We ran r2SCAN on Ca3Sn2PbHg3O6Cl6 (space group No. 8) and found that its me* is 0.83 m_0.
When Ca5MgSe6 (space group No. 189) is calculated with MS1, the me* is 0.33 m_0.
When HfSnS4 (space group No. 11) is calculated with r²SCAN+D3(BJ), the me* is 0.83 m_0.
We ran GAM on Cd3Zn2TeSe4 (space group No. 8) and found that its me* is 0.06 m_0.
When Rb2KNaCu2As2 (space group Pm) is calculated with LDA, the me* is 0.27 m_0.
When HfMoO4 (space group No. 141) is calculated with r²SCAN+D3(BJ)-ATM, the me* is 1.02 m_0.
We ran r²SCAN+D3(BJ)+SOC on a sheet of RaGa2Br6 (space group R3) (4 layers) and found that its me* is 1.02 m_0.
We ran PBEsol on Ag2AlGaS2Te2 (space group No. 5) and found that its me* is 0.12 m_0.
When AsSb2P3 (space group No. 8) is calculated with r²SCAN-L (remark: doubtful), the me* is 0.25 m_0.
We ran r2SCAN on Sr2GeS4 (space group No. 70) and found that its me* is 0.65 m_0.
When KNaPH (space group P3m1) is calculated with r2SCAN, the me* is 0.31 m_0.
When Cs2CaZn2Se4 (space group No. 12) is calculated with PBEsol, the me* is 0.22 m_0.
When GaAs (space group No. 136) is calculated with PBEsol, the me* is 0.03 m_0. Experiment gives GaAs (zinc blende, F-43m) an electron mass of 0.067 m_e (0 K).
When BaMo2O6 (space group C2/m) is calculated with r2SCAN (remark: doubtful), the me* is 2.31 m_0.
When CdSnWO6 (space group P42nm) is calculated with r²SCAN+rVV10, the me* is 0.82 m_0.
When Ga3Al2As4Sb (space group Cm) is calculated with LDA, the me* is 0.04 m_0.
We ran rVV10 on WMo2S4Te2 (space group No. 8) and found that its me* is 0.65 m_0.
When Ga5P2As2Sb (space group No. 5) is calculated with PBEsol+D3(BJ), the me* is 0.06 m_0.
We ran r2SCAN on MgV2O5 (space group No. 63) and found that its me* is 2.73 m_0.
When Cs2SrPb2Se4 (space group No. 12) is calculated with BEEF-vdW, the me* is 0.39 m_0.
We ran PBEsol on Ba4SbI5 (space group No. 12) and found that its me* is 0.44 m_0.
When Ba8Zn3HgO12 (space group No. 1) is calculated with r2SCAN, the me* is 0.68 m_0.
We ran PBEsol on CsK4H5 (space group No. 12) and found that its me* is 0.56 m_0.
When AgCd2AlS4 (space group No. 121) is calculated with PBEsol, the me* is 0.16 m_0.
We ran r²SCAN+SOC on CaSn2Te3 (space group No. 71) and found that its me* is 0.12 m_0.
We ran rev-vdW-DF2 on a freestanding sheet of Pb2CdO2Cl2 (space group No. 12) (2 layers) and found that its me* is 0.49 m_0.
When BaPbCa2SbBiS (space group I4mm) is calculated with LDA, the me* is 0.28 m_0.
We ran r2SCAN on Sc2AlN3 (space group No. 12) (remark: doubtful) and found that its me* is 0.33 m_0.
We ran LAK on Ba4SeTe3 (space group No. 65) (remark: doubtful) and found that its me* is 0.41 m_0.
We ran optB88-vdW on CaPtO3 (space group No. 182) (remark: doubtful) and found that its me* is 1.76 m_0.
When Ir2BiAsS2 (space group No. 4) is calculated with mBJ, the me* is 0.78 m_0.
We ran LDA on a freestanding sheet of Sn4Ge4Se5Te3 (space group No. 6) (2 layers) (remark: doubtful: the cells may differ in a second way, such as a distortion that only some of them made, so their differences needn't come from the stated change) and found that its me* is 0.22 m_0.